Simulation summary

According to DFT-PBEsol, Cs1 I5 In4 (R-3m) (remark: doubtful) has a direction-averaged optical dielectric constant of 6.480 and a static refractive index n(0) averaged over directions of 2.546. At the r2SCAN+D3(BJ) level, C18H12AuS12 (P-1) shows a theoretical band gap of 0.0 eV. According to vdW-DF-cx, Ba1 La1 Mn2 S5 (P4/mmm) has a magnetic moment of 0.9 μB/atom. At the PBEsol+DMFT level, La2 Mg1 Mn1 O6 (R-3) shows a largest paramagnetic-state d-shell local moment at long times of 2.913 μ_B and a maximum short-time (τ = 0) d-shell moment of 3.120 μ_B. At the PET-OMat-S (machine-learned potential) level, Ag3 Ir1 Ru4 (P3m1) shows an elastic tensor component C44 of 36.42 GPa, a Voigt-Reuss-Hill Poisson ratio ν_VRH of 0.322, a longitudinal sound speed in the polycrystalline material of 4.671 km s⁻¹, a v_t (polycrystal) of 2.396 km s⁻¹ and a Debye characteristic temperature from elastic data of 322.6 K. At the rSCAN level, Te2 V1 (P6_3mc) shows a density of states within about 0.2 eV of the Fermi energy of 0.695 states/eV per atom, a spin polarisation in the vicinity of the Fermi level of 75.48 % and a maximum atom-resolved spin moment of 1.598 μ_B. At the optB88-vdW level, CoPtNiSi3 (Pmm2) (remark: doubtful: it includes the strain energy of another functional's geometry) shows an E_f of -0.3 eV per atom. At the hybrid DFT (HSE06) level, Cd1 K2 Si1 Te4 (Fmm2) (ε_biax = +2.25% in the (010) plane, all other strains zero) shows an average nearest-neighbor distance ⟨d_NN⟩ of 2.873 Å, a shortest K–X distance (X in the first shell) of 3.589 Å and a longest K–neighbour distance in the first coordination sphere of 4.390 Å. According to r2SCAN+D3(BJ), Mo2 Nb1 S8 Zr1 (P-6m2) has a ρ_calc of 4.535 g/cm^3, an average nearest-neighbor distance ⟨d_NN⟩ of 2.461 Å, a lattice constant a of 3.304 Å, a unit cell dimension c of 24.49 Å and an average nearest-neighbor distance at the 6-coordinate Nb site of 2.464 Å. According to DFT (r2SCAN), B1 P2 Sc4 (I4/mmm) has an E_f of -0.9 eV per atom. According to DFT (r2SCAN), Mo3 Ta1 (Immm) (+1% uniaxial strain parallel to [001]) has a lattice constant a of 3.183 Å, a lattice constant b of 4.488 Å, a unit cell dimension c of 9.107 Å, a ρ_calc of 11.97 g/cm^3, an average nearest-neighbor distance ⟨d_NN⟩ of 2.750 Å and a shortest Ta–X distance (X in the first shell) of 2.751 Å. At the SevenNet-0+D3(BJ) (machine-learned potential) level, Ag2 As1 In1 Se4 (I-4) (remark: without LO-TO splitting) shows a maximum zone-center phonon frequency (no LO-TO splitting) of 182 1/cm. According to SevenNet-l3i5 (machine-learned potential), LaCoPtSi2 (P4/nmm) has an isotropic shear modulus μ (Hill approximation) of 38.29 GPa, a VRH-averaged elastic modulus E of 104.8 GPa, an elastic tensor component C11 of 177.5 GPa, an elastic tensor component C12 of 91.00 GPa, an elastic tensor component C13 of 121.0 GPa and an elastic tensor component C33 of 182.0 GPa. At the DFT-PBEsol level, Co2Pd2Cu3 (Imm2) (+2% uniaxial strain along [100], other dimensions held) shows a density of states within about 0.2 eV of the Fermi energy of 1.066 states/eV per atom, a spin polarisation in the vicinity of the Fermi level of -69.79 %, a maximum atom-resolved spin moment of 1.858 μ_B, an E(ε) − E(0) of 4.568 meV/atom and a uniaxial tensile stress (negative in compression) of 5.748 GPa. According to WC, Fe2 Sn1 (P-3m1) has a magnetic moment of 1.6 μB/atom. At the DFT-PBEsol level, ordered Hf0.5Ti0.5Ag5 (I4/mmm) (-0.5% uniaxial strain parallel to [001]) shows a volume per atom of 17 Å³ per atom. According to hybrid DFT (HSE06), Au2 La3 (P4/mbm) has a theoretical band gap of 0.0 eV. At the DFT (r2SCAN) level, C1 Ga1 O1 Y1 (R-3m) shows a volume per atom of 14 Å³ per atom. At the r2SCAN+D3(BJ) level, C10H12O8 (P-1) (under 3 GPa pressure) shows a theoretical band gap of 3.2 eV. According to SCAN+rVV10, In1 La1 Pd1 (P-6m2) has a theoretical band gap of 0.0 eV. According to SevenNet-0 (machine-learned potential), HfTa4Fe (C2/m) (remark: doubtful: it relaxed to a cell whose proportions differ from the given one's by over 8%) has an E_f of 0.0 eV per atom. At the rVV10 level, C6H18Cr2N12 (R-3) (under 4 GPa pressure) (remark: without LO-TO splitting) shows a maximum zone-center phonon frequency (no LO-TO splitting) of 3408 1/cm. According to DFT-PBEsol, Cs1 Na2 O4 P1 (I-42m) (constrained to the CsNa2VO4 lattice) has an average nearest-neighbor distance ⟨d_NN⟩ of 1.967 Å and an average nearest-neighbor distance at the 4-coordinate P site of 1.568 Å. At the DFT-PBEsol level, ordered In2S0.5Te2.5 (C2/m) shows a density of states within about 0.2 eV of the Fermi energy of 0.422 states/eV per atom.